Relaxed structures from a DFT study of a regular Al-O bond near the interface of Al2O3 on As-terminated In0.5Ga0.5As(001)

They can include metastable forms and reference structures, such as a clean host or a free molecule. Learned potentials proposed many of the starting structures, and made any amorphous part.

A reaction's end (Al58As56Ga24H6In24O81), relaxed in HSE06:
249
Lattice="11.849 0 0 0 11.7451 0 -0.5169 -0.4714 31.2563" pbc="T T T"
As 7.94 2.069 0.181
As 4.177 4.755 0.229
As 0.89 0.715 0.253
H 5.276 5.799 0.346
As 8.137 7.805 0.273
As 10.719 4.94 0.445
As 0.735 6.594 0.523
As 9.632 9.75 0.624
As 3.458 9.363 0.669
In 0.002 2.811 1.541
In 5.816 8.788 1.542
Ga 2.68 11.52 1.599
Ga 8.552 0.061 1.727
In 5.768 2.995 1.659
Ga 2.681 5.792 1.916
Ga 9.046 6.018 1.88
In 11.739 8.702 1.879
As 4.157 1.369 2.997
As 10.125 1.457 3.086
As 7.435 4.471 3.094
As 4.25 7.264 3.188
As 7.288 10.238 3.193
As 1.461 4.177 3.283
As 1.442 10.204 3.317
As 10.194 7.375 3.512
In 5.715 0.001 4.627
Ga 8.752 2.906 4.566
In 11.644 -0.029 4.652
Ga 2.909 2.799 4.66
In 5.792 5.796 4.677
Ga 2.872 8.717 4.677
In -0.068 5.725 4.757
Ga 8.706 8.842 4.76
As 1.481 1.382 6.119
As 7.381 1.445 6.067
As 4.242 4.288 6.139
As 10.093 4.313 6.147
As 4.199 10.239 6.141
As 1.516 7.261 6.158
As 7.35 7.311 6.155
As 10.106 10.275 6.186
Ga 2.837 -0.059 7.614
Ga 8.747 0.012 7.587
In -0.096 2.877 7.589
In 5.843 2.879 7.624
Ga 2.88 5.79 7.582
Ga 8.752 5.847 7.589
In -0.106 8.759 7.588
In 5.798 8.798 7.639
As 4.225 1.423 9.079
As 10.142 1.429 9.059
As 1.497 4.365 9.053
As 7.404 4.389 9.086
As 4.217 7.269 9.057
As 10.131 7.309 9.061
As 1.478 10.225 9.081
As 7.418 10.284 9.073
In -0.109 -0.028 10.535
Ga 2.87 2.918 10.527
Ga 8.81 2.927 10.507
In -0.117 5.826 10.505
Ga 2.852 8.726 10.512
Ga 8.796 8.821 10.537
In 5.86 0.011 10.563
In 5.795 5.843 10.568
As 4.274 10.197 11.917
As 1.465 1.493 11.978
As 7.462 1.519 12.023
As 10.204 4.319 11.998
As 1.441 7.295 11.987
As 7.416 7.335 11.979
As 10.183 10.27 12.047
As 4.222 4.357 12.063
Ga 2.894 -0.042 13.263
Ga 8.812 5.827 13.351
Ga 8.881 0.105 13.481
Ga 2.757 5.807 13.461
In -0.078 8.777 13.528
In 5.877 8.831 13.488
In -0.077 2.91 13.585
In 5.896 2.961 13.566
As 4.225 1.342 14.772
As 4.094 7.383 14.8
As 1.557 10.382 14.821
As 10.084 7.251 14.883
As 7.526 10.38 14.873
As 7.493 4.545 14.978
As 1.47 4.379 15.114
As 10.251 1.459 15.164
In 5.76 -0.068 16.322
In 5.685 6.013 16.279
Ga 8.923 8.922 16.317
Ga 2.946 8.98 16.3
Ga 2.952 2.724 16.369
Ga 8.82 3.067 16.481
In -0.23 5.881 16.502
In 0.08 -0.106 16.612
As 4.814 3.897 17.411
As 0.864 8.081 17.495
As 6.74 8.083 17.526
H 8.462 0.465 17.74
As 7.363 1.518 17.731
As 2.216 0.808 17.894
As 10.79 9.603 17.918
As 4.867 9.719 17.865
As 10.129 4.546 18.272
H 1.209 7.814 18.945
Al 3.263 4.138 19.119
H 3.902 0.235 19.382
H 3.696 2.621 19.495
O 1.585 4.451 19.747
O 9.52 11.437 19.75
O 6.942 5.849 19.818
O -0.092 1.867 19.901
Al -0.062 3.662 19.903
Al 6.96 7.746 19.93
Al 8.704 5.658 19.991
O 4.471 0.332 20.186
Al 1.412 0.935 20.249
Al 7.349 1.718 20.184
O 6.946 9.487 20.265
Al 10.308 1.022 20.437
O 8.794 7.429 20.437
O 9.035 2.285 20.497
O 3.92 5.15 20.452
Al 8.264 10.605 20.525
Al 5.572 10.656 20.493
O 6.991 0.082 20.827
O 5.972 2.683 20.754
Al 4.249 1.996 20.868
Al 5.536 5.677 20.861
Al 2.228 5.656 21.07
O 5.472 7.439 21.108
O 0.764 11.351 21.152
O 2.455 1.896 21.366
O 2.626 7.392 21.383
O 11.182 3.654 21.634
O 8.789 4.855 21.59
O 0.486 6.073 21.674
Al 9.715 8.177 21.792
O 11.452 8.606 21.866
O 9.099 9.866 21.918
O 4.65 10 21.942
Al 9.317 3.207 22.042
Al 4.109 8.227 21.997
O 10.398 0.814 22.261
Al 0.495 10.148 22.322
O 6.264 5.027 22.383
Al 1.052 7.625 22.366
Al 6.141 3.223 22.497
O 2.248 4.662 22.525
O 7.756 2.423 22.645
O 4.407 2.641 22.591
Al 2.641 2.993 22.821
Al 0.392 4.639 22.767
Al 7.915 5.706 22.9
O 1.859 9.274 22.964
O 9.026 7.104 23.051
Al 9.711 11.053 23.052
Al 11.364 1.907 23.308
O 0.958 2.894 23.473
Al 4.736 10.909 23.563
O 4.039 7.659 23.71
O 11.246 10.558 23.738
O 5.846 0.676 23.772
O 10.023 2.933 23.763
O 8.407 -0.115 24.033
O 3.481 0.463 24.121
Al 7.434 1.397 24.056
O 1.19 7.246 24.104
O 6.049 9.9 24.329
O 6.114 3.11 24.369
O 8.307 4.731 24.354
O 11.439 5.109 24.355
Al 4.605 1.877 24.473
O 6.925 6.687 24.5
Al 2.498 8.518 24.539
O 0.184 1.119 24.733
O 3.113 3.107 24.697
Al 8.641 7.454 24.783
O 8.881 9.138 24.784
O 3.689 9.907 24.81
Al 5.202 7.04 24.859
Al 7.645 10.27 24.94
Al 9.935 4.291 24.96
Al 6.617 4.717 25.079
Al 1.459 2.284 25.304
O 4.912 5.34 25.281
Al 0.702 6.108 25.348
Al -0.176 11.286 25.294
Al 2.953 -0.382 25.67
O 7.862 1.599 25.816
Al 3.456 4.476 25.841
O 1.294 10.583 25.881
O 2.309 5.738 25.989
O 9.56 6.66 26.006
Al 5.24 9.76 25.966
O 4.889 1.908 26.286
O 5.206 8.009 26.338
O 2.203 8.317 26.31
O 10.377 0.08 26.426
O 2.393 1.162 26.362
O 0.82 3.445 26.378
O 9.798 3.405 26.49
Al 9.461 1.63 26.631
O 6.98 10.178 26.574
Al 6.51 2.356 26.697
O 6.775 4.122 26.729
O 4.335 11 26.873
O 0.223 6.694 26.952
O 11.076 9.186 27.211
Al 10.47 7.482 27.281
Al 1.08 9.435 27.319
O 3.413 3.745 27.491
Al 2.069 6.881 27.495
Al 3.447 1.928 27.577
Al 10.606 10.784 27.912
Al 1.031 3.534 28.082
Al 5.119 7.545 28.074
Al 7.662 9.922 28.186
Al 9.63 3.652 28.326
Al 6.7 4.813 28.348
O 3.762 6.433 28.253
O 8.431 8.365 28.262
O 9.331 1.867 28.397
O 6.859 1.962 28.355
O 0.434 11.022 28.368
O 6.526 6.548 28.477
Al 4.717 11.119 28.635
O 9.006 11.052 28.595
O 1.824 2.03 28.702
O 1.733 8.372 28.659
O 11.28 4.018 28.768
O 8.399 4.856 28.8
O 1.612 5.191 28.753
O 4.65 9.082 28.814
O 4.436 1.236 28.913
O 10.291 6.691 28.886
Al 3.548 4.803 28.987
O 6.529 11.073 28.993
Al 7.936 0.724 29.142
Al 8.402 6.806 29.121
O 5.377 4.018 29.19
O 2.94 10.965 29.198
Al 1.507 0.354 29.362
Al -0.158 5.652 29.413
Al 5.659 2.28 29.645
Al 3.001 9.213 29.594
H 9.522 9.481 30.445
